compound  symmetry  theory  theoretical bandgap energy [eV]
K2LiGaAs2  Cmce  HSE06  1.55
MgHf3N4  I4/mmm  r2SCAN  0.00